{"compound": "Pb2AlTaO6", "space_group": "P4/mmm, tetragonal", "system": "keeping the Pb2FeTaO6 lattice", "method": "evGW@r²SCAN", "strong-absorption onset (α = 10 μm⁻¹) [eV]": 4.917, "R at 589 nm [%]": 16.09, "index of refraction at 589 nm": 2.340, "k (589 nm)": 0.000, "index of refraction at 193 nm": 3.299, "k (193 nm)": 1.726}
{"compound": "beta-Zn2P2O7", "space_group": "C2/m, monoclinic", "method": "PBEsol", "strong-absorption onset (α = 10 μm⁻¹) [eV]": 5.966, "R at 589 nm [%]": 8.782, "index of refraction at 589 nm": 1.842, "k (589 nm)": 0.000, "index of refraction at 193 nm": 2.258, "k (193 nm)": 0.281}
{"compound": "La2PbSnO6", "space_group": "R3, rhombohedral", "method": "r²SCANh", "strong-absorption onset (α = 10 μm⁻¹) [eV]": 4.166, "R at 589 nm [%]": 13.59, "index of refraction at 589 nm": 2.168, "k (589 nm)": 0.000, "index of refraction at 193 nm": 2.476, "k (193 nm)": 0.884}
{"compound": "SnTiBr6", "space_group": "Fm-3m, cubic", "method": "MGGAC", "strong-absorption onset (α = 10 μm⁻¹) [eV]": 2.178, "R at 589 nm [%]": 28.60, "index of refraction at 589 nm": 3.269, "k (589 nm)": 0.300, "index of refraction at 193 nm": 1.030, "k (193 nm)": 0.486}
{"compound": "TeO2", "space_group": "P42/mbc, tetragonal", "method": "rev-vdW-DF2", "strong-absorption onset (α = 10 μm⁻¹) [eV]": 3.414, "R at 589 nm [%]": 18.57, "index of refraction at 589 nm": 2.515, "k (589 nm)": 0.000, "index of refraction at 193 nm": 1.815, "k (193 nm)": 1.614, "experiment": "TeO2 (phase not stated): refractive index 2.26 (single crystal, at 630 nm, anomalous Bragg diffraction geometry)"}
{"compound": "Sr4Al2Ge2AsP", "space_group": "Pm", "method": "r2SCAN", "strong-absorption onset (α = 10 μm⁻¹) [eV]": 1.160, "index of refraction at 193 nm": 1.306, "k (193 nm)": 1.778}
{"compound": "Bi2InO4F", "space_group": "C2/m, monoclinic", "system": "(001) in-plane biaxial strain of -1.6%", "method": "HSE06", "strong-absorption onset (α = 10 μm⁻¹) [eV]": 4.443, "R at 589 nm [%]": 15.89, "index of refraction at 589 nm": 2.326, "k (589 nm)": 0.000, "index of refraction at 193 nm": 2.471, "k (193 nm)": 1.440}
{"compound": "B4BiAsSb2", "space_group": "Amm2", "method": "HSE06", "strong-absorption onset (α = 10 μm⁻¹) [eV]": 3.262, "R at 589 nm [%]": 29.46, "index of refraction at 589 nm": 3.374, "k (589 nm)": 0.028, "index of refraction at 193 nm": 2.384, "k (193 nm)": 3.194}
{"compound": "Ti3Si4C7", "space_group": "R3m, rhombohedral", "system": "at 3 GPa", "method": "HSE06", "strong-absorption onset (α = 10 μm⁻¹) [eV]": 1.996, "R at 589 nm [%]": 36.41, "index of refraction at 589 nm": 3.887, "k (589 nm)": 0.754, "index of refraction at 193 nm": 2.197, "k (193 nm)": 1.607}
{"compound": "BaLaFeTiO6", "space_group": "I-4, tetragonal", "method": "HSE06", "remark": "not the ground state", "strong-absorption onset (α = 10 μm⁻¹) [eV]": 4.131, "R at 589 nm [%]": 15.25, "index of refraction at 589 nm": 2.281, "k (589 nm)": 0.000, "index of refraction at 193 nm": 2.622, "k (193 nm)": 1.030}
{"compound": "Ag2HgSnS2Se2", "space_group": "C2, monoclinic", "method": "HSE06", "strong-absorption onset (α = 10 μm⁻¹) [eV]": 2.005, "R at 589 nm [%]": 26.93, "index of refraction at 589 nm": 3.043, "k (589 nm)": 0.559, "index of refraction at 193 nm": 2.264, "k (193 nm)": 1.401}
{"compound": "In4Al2Sb3As3", "space_group": "P-4m2", "system": "+2.4% biaxial strain in the (001) plane, other dimensions held", "method": "M08-HX", "strong-absorption onset (α = 10 μm⁻¹) [eV]": 3.223, "R at 589 nm [%]": 24.44, "index of refraction at 589 nm": 2.955, "index of refraction at 193 nm": 3.257, "k (193 nm)": 3.196}